Pd7Al3 in C2/m, -1.6% biaxial strain in the (010) plane by HSE06 → electronic DOS in a window of about ±0.2 eV centered on the Fermi energy 0.229 states/eV per atom, energy difference ΔE with respect to the unstrained lattice 5.137 meV per atom, ⟨σ_∥⟩ (tension positive) -3.561 GPa
Hf4RhZr in P4/mmm, -1% [001] uniaxial strain by PBEsol → electronic DOS in a window of about ±0.2 eV centered on the Fermi energy 1.024 states/eV per atom, energy difference ΔE with respect to the unstrained lattice 0.529 meV per atom, axial stress under uniaxial loading (tensile positive) -0.654 GPa
HfNbSe6Sr2 in P4/mmm by SOGGA → electronic DOS in a window of about ±0.2 eV centered on the Fermi energy 0.328 states/eV per atom
D019 SnV3 in P6_3/mmc by MS2 → electronic DOS in a window of about ±0.2 eV centered on the Fermi energy 1.113 states/eV per atom